Relaxed structures from a DFT study of XeF2 adsorbed on Si(111), with one Cl on each top Si atom

They can include metastable forms and reference structures, such as a clean host or a free molecule. Learned potentials proposed many of the starting structures, and made any amorphous part.

A slab (Cl9F2H9Si54Xe), relaxed in r2SCAN+rVV10 with the first 27 atoms held:
75
Lattice="11.531 0 0 -5.7655 9.9862 0 0 0 32" pbc="T T F"
H 1.921 1.11 5
H 5.765 1.11 5
H 9.609 1.11 5
H 0 4.439 5
H 3.843 4.439 5
H 7.687 4.439 5
H -1.922 7.767 5
H 1.921 7.767 5
H 5.765 7.767 5
Si 1.922 1.11 6.495
Si 5.766 1.11 6.495
Si 9.609 1.11 6.495
Si 0 4.438 6.495
Si 3.844 4.438 6.495
Si 7.687 4.438 6.495
Si -1.922 7.767 6.495
Si 1.922 7.767 6.495
Si 5.766 7.767 6.495
Si 0 0 7.28
Si 3.844 0 7.28
Si 7.687 0 7.28
Si -1.922 3.329 7.28
Si 1.922 3.329 7.28
Si 5.766 3.329 7.28
Si -3.844 6.657 7.28
Si 0 6.657 7.28
Si 3.844 6.657 7.28
Si 0 0 9.629
Si 3.844 0 9.629
Si 7.687 0 9.629
Si -1.921 3.328 9.629
Si 1.922 3.328 9.629
Si 5.766 3.33 9.628
Si 0 6.657 9.629
Si 3.845 6.657 9.629
Si 7.686 6.657 9.628
Si 0.001 2.218 10.418
Si 3.845 2.219 10.414
Si 7.687 2.219 10.413
Si -1.922 5.548 10.413
Si 1.923 5.548 10.415
Si 5.767 5.547 10.42
Si -3.843 8.875 10.414
Si 0.001 8.876 10.416
Si 3.844 8.876 10.415
Si 0.002 2.218 12.775
Si 3.846 2.219 12.769
Si 7.685 2.221 12.767
Si -1.925 5.549 12.767
Si 1.924 5.548 12.77
Si 5.768 5.546 12.777
Si -3.842 8.874 12.769
Si 0 8.877 12.771
Si 3.845 8.874 12.77
Si 1.927 1.107 13.538
Si 5.767 1.109 13.543
Si 9.606 1.109 13.532
Si -0.001 4.441 13.533
Si 3.845 4.437 13.543
Si -1.92 7.766 13.543
Si 1.922 7.767 13.541
Si 5.767 7.767 13.543
Si 7.691 4.436 13.55
Cl 1.957 1.086 15.602
Cl 5.767 1.11 15.603
Cl 9.583 1.112 15.598
Cl 3.84 4.432 15.606
Cl 7.711 4.425 15.608
Cl -0.017 4.459 15.598
Cl -1.922 7.765 15.603
Cl 1.924 7.766 15.604
Cl 5.769 7.773 15.606
F -1.648 3.266 18.312
Xe 0.018 2.201 18.581
F 1.685 1.135 18.844

A slab (Cl9F2H9Si54Xe), relaxed in r2SCAN+rVV10 with the first 27 atoms held:
75
Lattice="11.531 0 0 -5.7655 9.9862 0 0 0 32" pbc="T T F"
H 1.921 1.11 5
H 5.765 1.11 5
H 9.609 1.11 5
H 0 4.439 5
H 3.843 4.439 5
H 7.687 4.439 5
H -1.922 7.767 5
H 1.921 7.767 5
H 5.765 7.767 5
Si 1.922 1.11 6.495
Si 5.766 1.11 6.495
Si 9.609 1.11 6.495
Si 0 4.438 6.495
Si 3.844 4.438 6.495
Si 7.687 4.438 6.495
Si -1.922 7.767 6.495
Si 1.922 7.767 6.495
Si 5.766 7.767 6.495
Si 0 0 7.28
Si 3.844 0 7.28
Si 7.687 0 7.28
Si -1.922 3.329 7.28
Si 1.922 3.329 7.28
Si 5.766 3.329 7.28
Si -3.844 6.657 7.28
Si 0 6.657 7.28
Si 3.844 6.657 7.28
Si 0 -0.001 9.629
Si 3.845 -0.001 9.629
Si 7.688 -0.001 9.629
Si -1.921 3.328 9.629
Si 1.922 3.328 9.629
Si 5.766 3.328 9.629
Si -3.843 6.657 9.627
Si 0 6.658 9.628
Si 3.844 6.658 9.628
Si 0.001 2.218 10.416
Si 3.845 2.218 10.416
Si 7.688 2.218 10.417
Si -1.922 5.548 10.413
Si 1.923 5.548 10.412
Si 5.767 5.548 10.413
Si -3.843 8.875 10.413
Si 0.001 8.876 10.418
Si 3.844 8.876 10.418
Si 0 2.218 12.772
Si 3.845 2.218 12.772
Si 7.688 2.218 12.773
Si -1.923 5.55 12.767
Si 5.768 5.55 12.767
Si 1.922 5.551 12.766
Si -3.843 8.873 12.767
Si 0.002 8.875 12.774
Si 3.843 8.875 12.774
Si 1.923 1.105 13.538
Si 5.767 1.108 13.544
Si 9.611 1.108 13.544
Si 0 4.44 13.531
Si 3.846 4.44 13.531
Si 7.688 4.438 13.54
Si -1.921 7.767 13.544
Si 5.767 7.767 13.543
Si 1.923 7.765 13.55
Cl 1.925 1.069 15.602
Cl 5.763 1.109 15.607
Cl 9.616 1.11 15.606
Cl 7.69 4.439 15.602
Cl -0.005 4.465 15.595
Cl 3.853 4.464 15.596
Cl 1.924 7.743 15.608
Cl -1.921 7.766 15.603
Cl 5.77 7.766 15.603
F 1.875 5.275 18.305
Xe 1.923 3.299 18.583
F 1.972 1.322 18.854

A slab (Cl9F2H9Si54Xe), relaxed in r2SCAN+rVV10 with the first 27 atoms held:
75
Lattice="11.531 0 0 -5.7655 9.9862 0 0 0 32" pbc="T T F"
H 1.921 1.11 5
H 5.765 1.11 5
H 9.609 1.11 5
H 0 4.439 5
H 3.843 4.439 5
H 7.687 4.439 5
H -1.922 7.767 5
H 1.921 7.767 5
H 5.765 7.767 5
Si 1.922 1.11 6.495
Si 5.766 1.11 6.495
Si 9.609 1.11 6.495
Si 0 4.438 6.495
Si 3.844 4.438 6.495
Si 7.687 4.438 6.495
Si -1.922 7.767 6.495
Si 1.922 7.767 6.495
Si 5.766 7.767 6.495
Si 0 0 7.28
Si 3.844 0 7.28
Si 7.687 0 7.28
Si -1.922 3.329 7.28
Si 1.922 3.329 7.28
Si 5.766 3.329 7.28
Si -3.844 6.657 7.28
Si 0 6.657 7.28
Si 3.844 6.657 7.28
Si -1.905 3.31 9.63
Si 1.936 3.342 9.637
Si 3.84 6.639 9.637
Si -0.112 6.723 9.552
Si -5.745 9.975 9.629
Si 1.947 9.982 9.63
Si 3.837 0.049 9.652
Si 5.779 3.321 9.656
Si 7.641 6.639 9.652
Si 1.787 5.627 10.209
Si 0.03 2.206 10.413
Si 7.709 2.207 10.441
Si -1.943 5.537 10.38
Si -3.825 8.866 10.429
Si 0 8.901 10.38
Si 3.87 8.858 10.412
Si 3.868 2.255 10.533
Si 5.746 5.509 10.533
F 3.226 4.787 12.319
Si 1.797 5.62 12.509
Si -1.803 5.515 12.713
Si 0.09 8.785 12.713
Si 0.104 2.162 12.768
Si 7.786 2.161 12.805
Si -3.772 8.836 12.789
Si 3.946 8.816 12.767
Si 3.995 2.136 12.946
Si 5.91 5.46 12.946
Si 9.72 1.046 13.55
Si 0.095 4.385 13.504
Si -1.837 7.718 13.522
Si 2.02 7.71 13.504
Si 5.915 0.949 13.571
Si 2.021 1.059 13.6
Si 7.897 4.388 13.571
Si 5.859 7.709 13.601
Si 4.374 4.132 14.178
F 3.039 4.894 14.678
Cl 6.03 0.639 15.605
Cl 9.726 1.042 15.611
Cl 0.16 4.43 15.556
Cl 8.231 4.443 15.603
Cl 2.012 7.633 15.556
Cl -1.848 7.725 15.581
Cl 1.963 1.074 15.662
Cl 5.817 7.754 15.663
Cl 5.12 3.708 16.034
Xe 2.488 5.224 18.622

A slab (Cl9F2H9Si54Xe), relaxed in r2SCAN+rVV10 with the first 27 atoms held:
75
Lattice="11.531 0 0 -5.7655 9.9862 0 0 0 32" pbc="T T F"
H 1.921 1.11 5
H 5.765 1.11 5
H 9.609 1.11 5
H 0 4.439 5
H 3.843 4.439 5
H 7.687 4.439 5
H -1.922 7.767 5
H 1.921 7.767 5
H 5.765 7.767 5
Si 1.922 1.11 6.495
Si 5.766 1.11 6.495
Si 9.609 1.11 6.495
Si 0 4.438 6.495
Si 3.844 4.438 6.495
Si 7.687 4.438 6.495
Si -1.922 7.767 6.495
Si 1.922 7.767 6.495
Si 5.766 7.767 6.495
Si 0 0 7.28
Si 3.844 0 7.28
Si 7.687 0 7.28
Si -1.922 3.329 7.28
Si 1.922 3.329 7.28
Si 5.766 3.329 7.28
Si -3.844 6.657 7.28
Si 0 6.657 7.28
Si 3.844 6.657 7.28
Si 3.847 0.002 9.648
Si 7.687 0.005 9.634
Si 11.528 0.002 9.648
Si 1.922 3.29 9.607
Si 5.771 3.326 9.634
Si 9.604 3.326 9.634
Si -0.034 6.677 9.607
Si 3.878 6.676 9.607
Si 7.687 6.653 9.648
Si 1.922 5.547 10.2
Si -0.007 2.229 10.439
Si 3.852 2.229 10.44
Si 7.688 2.218 10.448
Si -1.916 5.536 10.44
Si 5.761 5.536 10.44
Si -3.843 8.876 10.436
Si 0.013 8.877 10.44
Si 3.831 8.877 10.439
F 1.923 5.548 11.84
Si 7.688 2.219 12.816
Si 0.015 2.251 12.797
Si 3.83 2.251 12.798
Si -1.887 5.543 12.798
Si 5.731 5.543 12.798
Si 0.021 8.849 12.799
Si 3.823 8.848 12.797
Si -3.843 8.875 12.795
Si 5.748 1.098 13.545
Si 9.63 1.098 13.544
Si 7.688 4.459 13.544
Si 1.923 1.112 13.55
Si -1.917 7.764 13.553
Si 5.762 7.763 13.552
Si -0.087 4.387 13.83
Si 3.934 4.386 13.83
Si 1.923 7.869 13.831
Si 1.923 5.548 14.284
Cl 5.671 1.054 15.598
Cl 9.709 1.052 15.598
Cl 1.923 1.157 15.612
Cl 7.689 4.548 15.597
Cl -1.875 7.739 15.614
Cl 5.72 7.738 15.613
Cl -0.624 4.077 15.795
Cl 4.47 4.079 15.796
Cl 1.924 8.488 15.797
F 1.922 5.551 15.89
Xe 1.926 3.456 18.858

A slab (Cl9F2H9Si54Xe), relaxed in r2SCAN+rVV10 with the first 27 atoms held:
75
Lattice="11.531 0 0 -5.7655 9.9862 0 0 0 32" pbc="T T F"
H 1.921 1.11 5
H 5.765 1.11 5
H 9.609 1.11 5
H 0 4.439 5
H 3.843 4.439 5
H 7.687 4.439 5
H -1.922 7.767 5
H 1.921 7.767 5
H 5.765 7.767 5
Si 1.922 1.11 6.495
Si 5.766 1.11 6.495
Si 9.609 1.11 6.495
Si 0 4.438 6.495
Si 3.844 4.438 6.495
Si 7.687 4.438 6.495
Si -1.922 7.767 6.495
Si 1.922 7.767 6.495
Si 5.766 7.767 6.495
Si 0 0 7.28
Si 3.844 0 7.28
Si 7.687 0 7.28
Si -1.922 3.329 7.28
Si 1.922 3.329 7.28
Si 5.766 3.329 7.28
Si -3.844 6.657 7.28
Si 0 6.657 7.28
Si 3.844 6.657 7.28
Si 3.844 0.016 9.63
Si -1.922 3.349 9.648
Si 1.89 3.299 9.642
Si 5.797 3.3 9.642
Si 3.843 6.549 9.56
Si -3.833 6.676 9.631
Si -0.01 6.676 9.631
Si 1.942 9.984 9.642
Si 5.745 9.982 9.642
Si 3.844 8.731 10.278
Si 3.844 2.234 10.425
Si 1.904 5.533 10.375
Si 5.783 5.535 10.374
Si -3.847 8.9 10.418
Si 0.005 8.901 10.417
Si -0.037 2.219 10.495
Si 7.726 2.22 10.495
Si -1.921 5.569 10.453
F 9.615 0.372 12.505
Si 3.846 8.708 12.601
Si 1.964 5.666 12.707
Si 5.727 5.664 12.704
Si 3.844 2.29 12.782
Si -1.92 5.647 12.823
Si -3.845 8.983 12.774
Si 0.004 8.984 12.774
Si 0.03 2.408 12.875
Si 7.66 2.405 12.875
Si 3.846 4.524 13.52
Si 1.905 7.848 13.538
Si 5.787 7.844 13.537
Si 1.915 1.211 13.585
Si 5.775 1.212 13.585
Si 0.086 4.638 13.566
Si 7.605 4.636 13.561
Si -1.92 7.879 13.555
Si 9.612 1.952 14.112
F 9.609 3.094 15.237
Cl 9.622 0.32 15.353
Cl 1.928 1.156 15.646
Cl 5.766 1.157 15.646
Cl 3.846 4.497 15.577
Cl 0.328 4.745 15.608
Cl 7.359 4.746 15.602
Cl 1.886 7.748 15.59
Cl 5.805 7.74 15.589
Cl -1.92 7.86 15.616
Xe 8.319 2.326 18.61
